First-principles data

Formula; Symmetry; Case; Theory; Remark; Workfunction [eV]
VMoN2; P-6m2; (11-20) surface, 5.6 Å film; PBEsol; -; 4.37
NiIr2Ge4; -; (001)-oriented film, about 11 Å thick (on the ordered crystal's own axes); HSE06; -; 4.74
MgPtPdAl; F-43m; (110) surface, 17.4 Å film; mBEEF; -; 4.58
AuBaO2; #166; (11-20) facet, 6.3 Å film; PBEsol; -; 4.42
Rh2Zn4GeSi; P-6m2; (11-20) surface, 6.1 Å film; PBEsol; -; 4.79
ZnFeTa4; #124; (101) facet, 3.9 Å film; PBEsol; -; 4.27
Al3Cu2NiY3; #189; (10-10) facet, 6.0 Å film; HSEsol; -; 2.78
In3AgRh2La3; #189; (10-10) facet, 19.6 Å film; PBEsol; -; 2.78
SrLaGa2; P21/m; (010) surface, 4.3 Å film; r2SCAN; -; 2.45
U2N2Te; I4/mmm; (101) surface, 3.7 Å film; PBEsol; -; 2.51
CuCs5As2; #166; (10-10) facet, 8.8 Å film; BEEF-vdW; -; 2.03
Au2U; #191; (10-10) facet, 8.3 Å film; PBEsol; not the ground state; 4.80
BiAgMg; #216; (110) facet, 21.1 Å film; HSEsol; -; 4.20
ZrYGe; #139; (100) facet, 8.2 Å film; r²SCAN+SOC; -; 3.35
ZnPt4Fe; #123; (110) facet, 3.9 Å film; r2SCAN; -; 5.22
Zn5Pd; #38; (010) facet, 4.2 Å film; r2SCAN; -; 4.19
Ti5As2S; #55; (100) facet, 10.2 Å film; HSE06; -; 3.64
Ir5Mo4V; #123; (110) facet, 7.7 Å film; PBEsol; -; 4.80
Mn2PbBr6; -; Te substituting for Br (TeBr) (next to 3 Mn) in a sheet, 1 in 18; PBEsol; -; 5.28
IrCs2Cl4Br2; #139; (100) facet, 11.1 Å film; r2SCAN; -; 6.24
Tl3Ca; #221; (111) facet, 5.5 Å film; HSE06; doubtful; 3.69
Rh2YB2C; #139; (100) facet, 5.6 Å film; HISS+SOC; -; 4.27
PtAuGa2; Pmc21; (110) surface, 9.3 Å film; mBEEF; -; 4.42
Ni3Nb2Si Laves phase; -; (10-10) facet, 4.2 Å film; vdW-DF3-opt2; -; 4.36
In4Ti5; -; (110)-oriented film, about 7 Å thick, with Pb for the outermost In; SCAN+rVV10; -; 4.35
SnPd6Mg5; #10; (001) facet, 6.6 Å film; HSE06; -; 4.16
BaSi2; #191; (10-11) facet, 8.7 Å film; PBEsol; -; 3.19
AgCu3Ni2Sn2; R-3m; (11-20) surface, 6.4 Å film; LDA; -; 4.89
MoTa3N4; #10; (110) facet, 12.5 Å film; HSE06; -; 4.42
Ni2CeP2; #139; (100) facet, 5.8 Å film; r2SCAN; doubtful: the cells may be in different spin or electronic states, so their differences needn't come from the stated change; 3.68
CoHfSi; #129; (100) facet, 11.1 Å film; HISS; -; 4.04
PtIrZr2Si2; #31; (100) facet, 5.8 Å film; SCAN+rVV10; -; 4.52